DFT results

MoGeO2 in C2/m, No. 12 was studied in LDA+U (remark: doubtful), where its density of states within about 0.4 eV of the Fermi energy equals 0.414 states/eV per atom.